compound  space group  system  functional  remark  result
Heusler FeCo2In  Fm-3m  -  PET-OMat-S (machine-learned potential)  without LO-TO splitting  top zone-centre optical mode 231 1/cm
rhombohedral Li2CdZnF6  R3  -0.5% biaxial strain in the (11-20) plane  SevenNet-l3i5 (machine-learned potential)  -  cell volume per atom 12 Å^3/atom
orthorhombic CuMnCl4  Cmmm  -  GGA-PBEsol  -  electronic DOS in a window of about ±0.2 eV centered on the Fermi energy 0.490 states/eV per atom; spin polarisation of the electronic states near the Fermi level 99.57 %; largest local magnetic moment (spin contribution) 3.891 μB
cubic PtPdSi  F-43m  -  LDA  -  electronic DOS in a window of about ±0.2 eV centered on the Fermi energy 0.444 states/eV per atom; average v_F 6.399 10⁵ m/s
orthorhombic WTiSi2  Pmm2  +2% biaxial strain in the (001) plane  WC  -  electronic DOS in a window of about ±0.2 eV centered on the Fermi energy 0.411 states/eV per atom; average v_F 5.968 10⁵ m/s
WMo3S3Te5  Pm  -  GW (G0W0 from PBE)  -  theoretical E_g 1.0 eV
rhombohedral BaZr3O6  R32  at 5 GPa  GGA-PBEsol  -  cell volume per atom 13 Å^3/atom
LiPd2Pb  Fm-3m  -  r²SCAN  -  electronic DOS in a window of about ±0.2 eV centered on the Fermi energy 0.401 states/eV per atom; average v_F 8.429 10⁵ m/s; single-crystal elastic constant C11 98.39 GPa; single-crystal elastic constant C12 103.3 GPa; single-crystal elastic constant C44 39.02 GPa
monoclinic titanium orthosilicate (TiSiO4)  P2  -1.6% uniaxial strain along [010]  GGA-PBEsol  -  cell volume per atom 16 Å^3/atom
CaVIn9  P63/mmc  -  GGA-PBE  -  net spin moment 0.2 μB per atom
TaWCrC  P-3m1  -2.4% uniaxial strain along [0001]  LDA  -  cell length a 2.993 Å; cell length c 12.80 Å; density 14.34 g/cm³; average distance from each atom to its closest neighbor 2.244 Å; minimum first-shell distance around Cr 2.564 Å; longest center-to-vertex distance in the Cr coordination polyhedron 2.993 Å
tetragonal TaVS5  I4mm  at 1 GPa  GGA-PBEsol  -  cell volume per atom 30 Å^3/atom
Cd2HgZnSe4  Cm  +1% biaxial strain in the (001) plane  GGA-PBE  -  cell volume per atom 29 Å^3/atom
trigonal MgCdS2  P3m1  -  PET-OMAD-S (machine-learned potential)  -  cell volume per atom 24 Å^3/atom
monoclinic lutetium orthotantalate (LuTaO4)  P21  -  GGA-PBE  -  average electron effective mass 1.84 m0
trigonal VSnS3Se  P3m1  -  GGA-PBE  -  spin polarisation of the electronic states near the Fermi level 87.77 %; largest local magnetic moment (spin contribution) 1.481 μB